## hexagonal SiSn (space group P-6m2, No. 187), +2% biaxial strain in the (0001) plane
r2SCAN results
V/N: 28.1 Å³/atom

## monoclinic CdMg3ZnS2Te3 (space group Cm, No. 8)
SOGGA results
V/N: 27.6 Å³/atom

## cubic Ga4P3Sb (space group P-43m, No. 215)
PBEsol+D3 results
V/N: 22.1 Å³/atom

## tetragonal Zr8AsP3 (space group I4mm, No. 107)
r2SCAN results
V/N: 18.9 Å³/atom